Simulation summary

Within GGA-PBEsol, a neutral Zr-site vacancy (VZr) in ZrO₂ (Ccce, orthorhombic) (biaxially strained by +2% in the (110) plane, cell of 24 atoms) is found to have an average outward movement of the atoms coordinating the defect site of 0.212 Å and a maximum host-atom displacement of 0.279 Å. A neutral Ge antisite on the Hf site (GeHf) in scheelite-type HfGeO₄ (24-atom supercell) was studied in GGA-PBEsol, where its average outward movement of the atoms coordinating the defect site equals -0.040 Å and its maximum host-atom displacement equals 0.195 Å. Within GGA-PBEsol, a neutral Al antisite on the P site (AlP) in In₂Al₂N₃P (Cm, monoclinic) (32-atom supercell) is found to have an average outward movement of the atoms coordinating the defect site of 0.105 Å and a maximum host-atom displacement of 0.244 Å. A neutral Se-site vacancy (VSe) (site 3 of 6) in Cd₃HgZn₂Se₆ (P3m1, trigonal) (36-atom supercell) was studied in GGA-PBE, where its average outward movement of the atoms coordinating the defect site equals 0.071 Å and its maximum host-atom displacement equals 1.681 Å.